DFT results

Within r2SCAN meta-GGA, AgZn2InSe4 [I-42m] is found to have a heat of formation of -0.7 eV atom⁻¹.